Calculated properties

| formula | symmetry | case | experiment | theory | remark | result |
|---|---|---|---|---|---|---|
| Zr4Sn2CN | P-3m1 | - | - | HSE06 | doubtful: it includes the strain energy of another functional's geometry | ΔHf -1.06 eV per atom |
| Al3GaN3Sb | P3m1 | - | - | r²SCAN+rVV10 | - | lattice parameter a 3.099 Å; lattice constant c 13.89 Å; mass density 4.520 g/cc; nearest-neighbor distance averaged over all atoms 2.008 Å; average spacing between adjacent layers 13.89 Å |
| Rh4SbSn3Sr2 | P-4m2 | neutral vacancy on the Sn sublattice (VSn) (4-fold site), 30-atom supercell, referenced to the pure elements | - | r2SCAN | - | formation enthalpy 1.76 eV |
| AlAs5In6Sb2 | P1 | - | - | HSE06 | - | calculated largest energy gap near the Fermi level 0.398 eV; calculated energy gap between occupied and unoccupied states 0.398 eV |
| AuGa2PdSr | Cmme | Pt atom occupying a Pd lattice site (PtPd), substitution level 1/6 | - | PBEsol | - | average DOS within approximately ±0.4 eV of the Fermi level 0.498 states/eV per atom |
| ordered Mg0.5Cd0.5Te(110) slab | Pmn2_1 | film thickness 11.9 Å | - | optB88-vdW | - | ionisation energy 5.70 eV |
| CuMnTe2 | P-4m2 | - | - | HSE06 | - | maximum local spin moment 4.467 Bohr magnetons |
| Al4Co2CuRu(100) slab | I4/mmm | film thickness 7.9 Å | - | HSE03 | doubtful | work function Φ 4.88 eV |
| Ga7P6Sb | R3m | neutral vacancy on the P sublattice (VP) (site 6 of 6), 42-atom supercell | - | SOGGA11 | - | calculated energy gap between occupied and unoccupied states 0.000 eV |
| orthorhombic yttrium orthoferrite(001) slab | Pnma | film thickness 5.1 Å | - | r2SCAN | - | E_surf 1.51 J/m^2 |
| Ru3Ti4 | R-3 | - | - | PBEsol | doubtful: the average over energy may be far from the value at the Fermi level itself, and can even change the other way | average DOS within approximately ±0.4 eV of the Fermi level 0.684 states/eV per atom |
| Hf3Si2 | P4/mbm | - | - | HSE12 | - | average DOS within approximately ±0.4 eV of the Fermi level 0.449 states/eV per atom |
| HgISbTe | Cm | - | - | PET-OMat-S (machine-learned potential) | - | cell volume per atom 38.6 Å3/atom |
| ordered ReS0.5Se1.5 | P-1 | Br atom occupying a Se lattice site (BrSe) (site 2 of 3), substitution level 1/18 | - | r²SCAN+D3(BJ)-ATM | - | calculated largest energy gap near the Fermi level 1.135 eV; calculated energy gap between occupied and unoccupied states 0.000 eV |
| LaScZn2(110) slab | P4/mmm | film thickness 7.3 Å | - | r²SCAN+SOC | - | E_surf 1.03 J/m^2 |
| PPtS(001) slab | P2_13 | film thickness 8.7 Å | - | TM | - | average DOS within approximately ±0.2 eV of the Fermi level 0.354 states/eV per atom |
| ScIn2S4 | Imma | - | - | AM05 | - | average DOS within approximately ±0.4 eV of the Fermi level 0.395 states/eV per atom |
| Pd2Au6Al | C2/m | (100) surface, 14.1 Å film | - | r2SCAN | - | work function Φ 4.98 eV |
| As2Ga2InSb(010) slab | Cm | film thickness 6.3 Å | - | WC | - | calculated Eg^dir 0.719 eV |
| As2Au2Cs2KNa | Pm | - | - | PBEsol | - | cell volume per atom 31.7 Å3/atom |
| BTO | C222_1 | Rb atom occupying a Ba lattice site (RbBa) (site 2 of 2), substitution level 1/6 | BaTiO3 (P4mm): band gap = 3.3 eV (n-type) | HSE06 | doubtful | calculated largest energy gap near the Fermi level 1.923 eV |
| MgGeP2 | I-42d | Mn substituting for Ge, 1 in 8 | - | HSE06 | doubtful: it includes the strain energy of another functional's geometry | substitution energy E_sub 1.47 eV |
| Al3Ga2PtSc3(10-10) slab | P-62m | film thickness 17.3 Å | - | MACE-MPA-0 (machine-learned potential) | - | E_surf 1.43 J/m^2 |
| SbSc2Te(110) slab | P4/mmm | film thickness 8.7 Å | - | PBEsol | - | E_surf 0.52 J/m^2 |
| Mn3Si4(001) slab | I4/mmm | film thickness 9.2 Å | - | r²SCAN+rVV10 | - | work function Φ 4.08 eV |
| F12In4MoNa2W | I4/mmm | - | - | PBEsol | doubtful: the cells may be in different spin or electronic states, so their differences needn't come from the stated change | cell volume per atom 15.6 Å3/atom |
| Ga2Zr(010) slab | Cmmm | film thickness 12.8 Å | - | AM05 | doubtful: it includes the strain energy of another functional's geometry | E_surf 1.41 J/m^2 |
| PPt5Ti | P4/mmm | S atom occupying a P lattice site (SP), substitution level 1/4 | - | r²SCAN+SOC | - | average DOS within approximately ±0.4 eV of the Fermi level 0.591 states/eV per atom |
| IST(100) slab | Immm | film thickness 4.3 Å | - | SCAN+rVV10 | doubtful | work function Φ 4.66 eV |
| Cs2F4V | I4/mmm | O atom occupying a F lattice site (O_F) (next to 1 V), substitution level 1/20 | - | PBEsol | not the ground state | substitution energy E_sub 0.98 eV |
| Nb2Mn3Al | P63/mmc | (10-10) surface, 4.2 Å film | - | PBEsol+DMFT | - | calculated bandgap 0.00 eV |
| F8Ni2Pt | - | (001) film, ca. 8 Å thick, in the ordered crystal's own setting, outermost F sites occupied by Br | - | PBEsol+DMFT | - | max. long-lived d moment (PM state) 1.928 Bohr magnetons; maximum equal-time d-shell moment 1.947 Bohr magnetons |